DFT results

Formula  Space group  System  Functional  Remark  Highest phonon wavenumber at q = 0 (without LO–TO splitting) [cm^-1]
trigonal B$_4$P$_3$Sb  P3m1  +1% [1$\bar{1}$00] uniaxial strain  r2SCAN meta-GGA  without LO-TO splitting  794
A15 Nb$_3$Au  -  -  WC  without LO-TO splitting  248
monoclinic GaAl$_3$N$_3$As  Cm  external pressure of 2 GPa  r2SCAN meta-GGA  without LO-TO splitting  658
orthorhombic PtPd$_2$  Cmcm  -3% [001] uniaxial strain  r2SCAN meta-GGA  without LO-TO splitting  217
trigonal RbLiZrF$_6$  P312  at the lattice parameters of RbLiTiF$_6$  GGA-PBEsol  without LO-TO splitting  583
monoclinic AlGa$_2$P$_2$Sb  Cm  (100) biaxial strain, ε = -1%  r2SCAN meta-GGA  without LO-TO splitting  435
cubic La$_4$Pd$_3$PtBi$_4$  P$\bar{4}$3m  -  GGA-PBEsol  without LO-TO splitting  147
cubic ordered PdIn$_{0.5}$Al$_{0.5}$  Fm$\bar{3}$m  -  GGA-PBEsol  without LO-TO splitting  214